[HSE06] tetragonal BaCaAg2Te2F2 (space group P4mm), on the lattice of BaSrAg2Te2F2: calculated lowest direct band-gap energy E_dir = 2.047 eV
[HSE06] monoclinic Ca4GeTe2S3 (space group C2), -0.8% uniaxial strain along [100]: calculated lowest direct band-gap energy E_dir = 2.651 eV, elastic strain energy = 0.462 meV per atom, σ_uniaxial (tensile > 0) = -0.626 GPa